Calculated properties

Task: estimate the PBEsol+DMFT result for Ba2 O2 Ru1 Se2 (C2/m).
Answer: largest screened d-shell local moment in the paramagnetic phase 1.745 Bohr magnetons and largest equal-time local magnetic moment of any d shell 2.147 Bohr magnetons

Q: What does PBEsol+DMFT give for F(B) in dichromium boride (I4/mcm) (on 1 of 8 sublattice sites)?
A: The largest screened d-shell local moment in the paramagnetic phase is 0.488 Bohr magnetons and the largest equal-time local magnetic moment of any d shell is 2.071 Bohr magnetons.